r2SCAN predicts that HfTiZnC [R3m] has an average volume per atom of 14.8 Å³ per atom.
r2SCAN predicts that SrLa2Ni2 [No. 127] has an average volume per atom of 26.6 Å³ per atom.